Computed values

1. chalcopyrite ZnSiP2 in I-42d: a calculation of effective masses (r²SCAN on HSE06's structure, without spin-orbit coupling) average effective mass of holes 0.47 m0, m*_DOS,e 0.47 m0, electron effective mass in the lightest direction 0.28 m0, largest principal value of the conduction-band effective mass tensor 0.98 m0, energy of the next band above the CBM at the same k-point, relative to the CBM 0.59 eV, m*_DOS,h 0.49 m0; vs expt.: hole mass 0.4 m_e (300 K, Hall effect), electron mass 0.11 m_e
2. Li3AgNb4O12 in R3: r²SCAN+rVV10 ρ 5.30 g cm⁻³, energy above the convex hull of competing phases 23 meV per atom, cohesive energy Ec 6.10 eV per atom
3. Ag2PbBr4 in P4/mmm: r2SCAN formation energy per atom -0.63 eV per atom
4. RaTeI in P2_1/c: r²SCAN+rVV10 with independent particles and HSE06's gap, at long wavelengths IPA birefringence Δn(0) in the static limit 0.776, independent-particle refractive index in the long-wavelength limit 2.67
5. ZrSnSe2S2 in P-3m1: HSE06 calculated Eg (direct) 1.62 eV
6. Pb3(BO3)2 in R-3c: r²SCAN, of the electrons alone, at long wavelengths real part of the refractive index 2.190, double refraction 0.268
7. BaNbO2N in Pmc2_1: derived from perturbation theory for the dielectric response (r²SCAN) maximum refractive index n over all polarization directions 2.52, max. principal BEC of Nb 7.17 e
8. cubic YOF in F-43m, temperature: 300, grain: 20: Boltzmann equation in r²SCAN lattice thermal conductivity (κxx + κyy + κzz)/3 at room temperature (r2SCAN, BTE) 13.76 W/(m K), lattice thermal conductivity along the least conductive direction at room temperature (BTE, r2SCAN) 13.76 W/(m K), lattice thermal conductivity anisotropy ratio κ_max/κ_min at room temperature (BTE, r2SCAN) 1.00, mean ratio of phonon line width to phonon frequency at room temperature (DFT-BTE, r2SCAN) 2.4 %, fractional contribution of intermode tunnelling to κph at room temperature from the phonon Boltzmann equation in r2SCAN 3 %, lattice thermal conductivity κL at room temperature with 20 nm grains (r2SCAN) 6.6 W/(m K)
9. Co3Ge2Si in P6/mmm: r²SCAN+rVV10 formation energy per atom -0.11 eV per atom
10. PbTa2Se4 in Imm2: r²SCAN with spin-orbit coupling r2SCAN average energy separation of spin-split bands at the Fermi level 134 meV
11. Hf2TiSb in I-42m: r2SCAN r.m.s. velocity on the Fermi surface 1.51 10⁵ m/s
12. Y2RuCl2 in R-3m: r²SCAN+rVV10 (remark: the magnetic order is undecided) E(lowest non-FM order) − E(FM) -0.1 meV per magnetic atom